Calculated properties

Within DFT (r2SCAN), A15 Nb is found to have a density of states N(E) averaged over approximately EF ± 0.2 eV of 1.356 states/eV per atom.
Within MACE-MPA-0 (machine-learned potential), URuGa5 in P4/mmm is found to have a V/N of 18.5 Å³ per atom.